Ni at the Σ3 (112)[1-10] symmetric tilt grain boundary in fcc Rh, substituting for Rh, 2.83 solute atoms per nm² by GGA-PBEsol (remark: the functionals differ on the solute's moment) -> nickel solute magnetic moment 0.00 μB